[r²SCAN-D4//ωB97X-D3(BJ)] gas-phase reaction e + CH2FCF3 → CH2FCF2 + F⁺ + 2e, parent molecule: 1,1,1,2-tetrafluoroethane: thermochemical threshold energy at 0 K = 22.73 eV
[PBE0-D3(BJ)//ωB97X-D3(BJ)] dissociative electron attachment to gas-phase Si(SH)3 forming SH⁻ and Si(SH)2 (remark: not checked against measurements): thermochemical threshold energy at 0 K = -0.09 eV
[CCSD(T)//ωB97X-D3(BJ)] gas-phase dissociative electron attachment e⁻ + EtCOMe → CH3C(O)CH2⁻ + CH3, parent molecule: 2-butanone (remark: not checked against measurements): thermochemical threshold energy at 0 K = 1.85 eV
[PBE0-D3(BJ)//ωB97X-D3(BJ)] gas-phase reaction e + SFBr → SF + Br⁺ + 2e (remark: not checked against measurements): thermochemical threshold energy at 0 K = 14.10 eV
[r²SCAN-D4//ωB97X-D3(BJ)] gas-phase dissociative electron attachment e⁻ + BF3(OMe2) → BF2(OMe2)⁻ (as loosely held pieces) + F (remark: not checked against measurements): thermochemical threshold energy at 0 K = 6.63 eV
[PBE0-D3(BJ)//ωB97X-D3(BJ)] the gas-phase dissociative ionization e⁻ + ReO3 → ReO2 + O⁺ + 2 e⁻ (remark: not checked against measurements): thermochemical threshold energy at 0 K = 20.21 eV
[CCSD(T)//ωB97X-D3(BJ)] gas-phase dissociative attachment (e + LaCl2(SH) → SH + LaCl2⁻) (remark: not checked against measurements): thermochemical threshold energy at 0 K = 2.51 eV
[CCSD(T)//ωB97X-D3(BJ)] gas-phase dissociative ionization e⁻ + GeH2Et2 → GeHEt2⁺ + H + 2 e⁻ (remark: not checked against measurements): thermochemical threshold energy at 0 K = 10.24 eV